Computed values

When the $\mathrm{C_{i}}$-$\mathrm{Be_{C}}$ associate in C (space group Fd$\bar{3}$m, cubic) (charge -1, spin 1/2, about C1 symmetry, nucleus: C with 4 C at 1.44 to 1.57 Å, 2.26 Å from the atom with the most spin) is calculated with DD-PBE0 on HSE06 geometries (remark: this charge is never the stable one), the ¹³C Fermi contact term a is 67.3 MHz, the ¹³C anisotropic hyperfine parameter b (A∥ = a + 2b) is 5.47 MHz and the site spin magnetisation (Voronoi-cell integration) is 0.042 electrons.

We ran PBEsol on HSE06 geometries on a $\mathrm{Ag_{Si}}$ center in 4H-SiC (4H polytype, charge -1, spin 1, on the hexagonal site of Si, about C3v symmetry, nucleus: C with 4 Si at 1.87 to 1.89 Å, 2.91 Å from the atom with the most spin, mean of 6 alike) and found that its ¹³C Fermi contact term a is 6.68 MHz, its ¹³C anisotropic hyperfine parameter b (A∥ = a + 2b) is 2.35 MHz and its site spin magnetisation (Voronoi-cell integration) is 0.043 electrons.